Simulation summary

Calculations on In2GaAsSb2(010) in Imm2, #44 (6.7 Å thick layer) with DFT (PBE) yield a mean distance to the nearest neighbour of 2.707 Å, a distance between the film's outermost nuclei of 4.919 Å and a shortest distance between two atoms of 2.676 Å. Calculations on the (100) surface of TiSiO4 in Cmmm (12.6 Å film) with BLYP (remark: doubtful: it includes the strain energy of another functional's geometry) yield a surface energy of 0.45 J/m². Calculations on TiAlGa2O6 in R3, #146 with MACE-MPA-0 (machine-learned potential) yield a shear modulus (Hill average) of 76.76 GPa, a Young's modulus (Hill average) of 203.1 GPa, an elastic constant C11 of 327.0 GPa, an elastic constant C12 of 158.5 GPa, an elastic constant C13 of 124.0 GPa and an elastic constant C33 of 269.5 GPa. Calculations on orthorhombic PbCl2(100) (11.3 Å thick layer) with optB86b-vdW (remark: doubtful: it includes the strain energy of another functional's geometry) yield a surface energy of 0.58 J/m². With PBE+D3(BJ), we obtain for a nanosheet of Hf2VSe6 in C2/m, #12 (thickness 1 layer) a cleavage energy of 0.49 J/m². Calculations on a neutral Se vacancy (site 1 of 2) in Ga4TeSe2S in P3m1 (32-atom cell) with PBE+D3(BJ) yield a mean outward shift of the defect site's first shell of neighbours of -0.178 Å and a largest shift of a host atom of 0.182 Å. With DFT (PBEsol), we obtain for Ga substituting for Al in NaAlSi in P4/nmm (under +0.75% of biaxial strain in the (001) plane, 1 in 8) a lattice constant a of 4.133 Å, a lattice constant c of 7.274 Å, a mean distance from the doped site to its 4 nearest neighbours of 2.575 Å and a change in volume per atom of 0.030 %. Calculations on Li in Fm-3m with DFT-LDA yield a bulk modulus of 15 GPa. Experimentally, Li (Im-3m) has a bulk modulus of 11.43 GPa (295 K, average of several measurements). Calculations on Li2AgSb(100) in Cmcm, #63 (4.0 Å thick layer) with SCAN yield an electron affinity of 2.71 eV. Calculations on a nitrogen dopant on an oxygen site in Ba2ZnMoO6 in Fm-3m, #225 (sublattice concentration 1/24) with PBE+U yield a largest spin moment on one atom of 0.251 μB. Calculations on Sb3As4P in R3m, #160 with DFT (PBEsol) yield a density of 6.071 g/cm³, a mean distance to the nearest neighbour of 2.564 Å, a lattice constant a of 7.928 Å, a lattice constant c of 10.49 Å, a mean distance from P to its 3 nearest neighbours of 2.429 Å and a mean distance from Sb to its 3 nearest neighbours of 2.742 Å. Calculations on Mg3ZnTe4 in P63mc with DFT (PBEsol) (remark: doubtful: it includes the strain energy of another functional's geometry) yield an energy of mixing from MgTe and ZnTe in the P63mc structure of 11.15 meV/atom. Calculations on NaLiZn3Te4 in P-43m, #215 with HSE06 hybrid DFT yield a computed band gap of 2.21 eV. With DFT-LDA, we obtain for a neutral P-on-Rh antisite in Rh2P in Fm-3m (24-atom cell) a density of states within about 0.4 eV of the Fermi level of 0.331 states/eV per atom. With DFT (PBEsol), we obtain for W2Mo(001) in Fmmm, #69 (6.7 Å thick layer) a density of states within about 0.2 eV of the Fermi level of 0.896 states/eV per atom. Calculations on MgCd2SSe2 in Imm2, #44 (at a (001) biaxial strain of -1.2%, indices referred to the ordered structure's axes) with DFT (PBE) yield a lattice constant a of 4.209 Å, a lattice constant b of 12.64 Å and a lattice constant c of 6.128 Å.